| formula | symmetry | system | method | remark | isotropic hyperfine parameter a for zirconium-91 [MHz] |
|---|---|---|---|---|---|
| baddeleyite (zirconium(IV) oxide) | - | vacancy–Ga defect pair (V_O–Ga_Zr), charge +2, spin 1/2, on the O site with 3 Zr at a mean 2.09 Å, about C1 symmetry, nucleus: Zr with 7 O at 2.04 to 2.28 Å, 4.7 Å from the atom with the most spin | r2SCAN on HSE06 geometries | the isotropic part is numerically unsure by about 3 MHz; the isotropic part lacks core polarization; in a test radical the isotropic part was over 25% off the all-electron value | -3.50 |
| hafnium zirconate | Pc, no. 7 | N–La defect pair (N_O–La_Zr), polar orthorhombic phase, Hf and Zr in alternate (001) planes, charge +1, spin 1/2, on the O site with 2 Hf and 2 Zr at a mean 2.19 Å, about C1 symmetry, nucleus: Zr with 6 O at 1.97 to 2.25 Å and 1 N at 2.17 Å, 2.17 Å from the atom with the most spin | PBEsol on HSE06 geometries | the isotropic part is numerically unsure by about 3 MHz; the isotropic part lacks core polarization | 5.28 |